At the PBEsol on HSE06 geometries level, C on O's site next to Si on Zr's site in monoclinic ZrO2 (P21/c) (charge -1, spin 1/2, on the O site with 4 Zr at a mean 2.21 Å, about C1 symmetry, nucleus: Zr with 6 O at 2.03 to 2.35 Å and 1 C at 2.35 Å, 2.35 Å from the atom with the most spin) (remark: this charge is never the stable one) shows a CQ(⁹¹Zr) of -34.0 MHz and a net unpaired spin inside the atomic Voronoi polyhedron of 0.027 electrons.
At the DD-PBE0 on HSE06 geometries level, the F-La pair (F_O–La_Hf) in ordered Hf0.5Zr0.5O2 (Pc) (polar orthorhombic phase, Hf and Zr in alternate (001) planes, charge -1, spin 1/2, on the O site with 1 Hf and 2 Zr at a mean 2.11 Å, about C1 symmetry, nucleus: Zr with 6 O at 2.10 to 2.40 Å and 1 F at 2.16 Å, with the most spin) (remark: not checked against measurements) shows a CQ(⁹¹Zr) of 23.9 MHz.